First-principles data

| Crystal | System | Method | Remark | Result |
|---|---|---|---|---|
| added Y atom in a-SiCN:H (H content 39 at.%) | mean over cells' lowest sites | r²SCAN | not checked against measurements; the glass is a bond-switching model | transition level above valence band (+3/+1) 0.18 eV; transition level above valence band (+1/0) 2.85 eV |
| Ni on Mo's site in free-standing monolayer 2H-MoSe2 | - | r2SCAN+rVV10 | such values missed their lab check | transition level above valence band (+1/0) 0.09 eV; transition level below conduction band (+1/0) 1.48 eV; transition level relative to the vacuum level (+1/0) -5.49 eV; transition level above valence band (0/-1) 1.08 eV; transition level below conduction band (0/-1) 0.49 eV; transition level relative to the vacuum level (0/-1) -4.50 eV |